Calculations on SrMn₂P₂ (#139) with r2SCAN meta-GGA yield a V/N of 19.8 A^3/atom.

Calculations on AuScF₄ (#74) with r2SCAN meta-GGA yield a mass density of 4.93 g/cm^3, an energy relative to competing phases of 98 meV/atom and a cohesive energy of 4.83 eV/atom.

Calculations on CdIn4I6 (P4/mnc) (start: r²SCAN) with GW (G0W0 from r2SCAN) yield a calculated energy band gap of 2.40 eV.

With DFT (PBE), we obtain for KSnF₅ (#194) a V/N of 35.9 A^3/atom.